DFT results

[r2SCAN, by a search for non-collinear orders] Co9Si (R-3m): total magnetic moment allowing for noncollinear order = 16.27 μB per formula unit
[r2SCAN+U, by a search for non-collinear orders] Bi3FeO6 (Cmc21): total magnetic moment allowing for noncollinear order = 0.00 μB per formula unit
[r2SCAN+U, by a search for non-collinear orders] Fe3InRh2O9 (R-3c): total magnetic moment allowing for noncollinear order = 0.00 μB per formula unit
[r2SCAN+U, by a search for non-collinear orders] V2TiO4 (Pnma): total magnetic moment allowing for noncollinear order = 0.00 μB per formula unit
[r2SCAN+U+rVV10, by a search for non-collinear orders] Tc3ScCu3PrO12 (P2/c) (remark: 4f moments left out): total magnetic moment allowing for noncollinear order = 1.02 μB per formula unit
[r2SCAN+rVV10, by a search for non-collinear orders] pyrochlore Tc2Bi2O7: total magnetic moment allowing for noncollinear order = 0.00 μB per formula unit
[r2SCAN, by a search for non-collinear orders] Na9Li4Fe3Zr3Ti5O27 (P1): total magnetic moment allowing for noncollinear order = 0.00 μB per formula unit
[r2SCAN+U, by a search for non-collinear orders] Mo3RhO12 (P1): total magnetic moment allowing for noncollinear order = 0.00 μB per formula unit
[r2SCAN, by a search for non-collinear orders] Fe2WO6 (R3m): total magnetic moment allowing for noncollinear order = 0.00 μB per formula unit
[r2SCAN+U, by a search for non-collinear orders] CaMnFe4O8 (R3m): total magnetic moment allowing for noncollinear order = 0.00 μB per formula unit
[r2SCAN+rVV10, by a search for non-collinear orders] Fe2Bi4O9 (P1): total magnetic moment allowing for noncollinear order = 0.00 μB per formula unit
[r2SCAN+U, by a search for non-collinear orders] Mn3Na4SiO7 (P3): total magnetic moment allowing for noncollinear order = 0.00 μB per formula unit
[r2SCAN+U, by a search for non-collinear orders] Rh4Ga2FeMnO12 (P-6m2): total magnetic moment allowing for noncollinear order = 0.00 μB per formula unit
[r2SCAN+U, by a search for non-collinear orders] Sc3MoO6 (R-3): total magnetic moment allowing for noncollinear order = 0.00 μB per formula unit
[r2SCAN+U, by a search for non-collinear orders] GaFe3O6 (Pna21): total magnetic moment allowing for noncollinear order = 1.50 μB per formula unit
[r2SCAN+U, by a search for non-collinear orders] Cu6HfO8 (Fm-3m): total magnetic moment allowing for noncollinear order = 0.00 μB per formula unit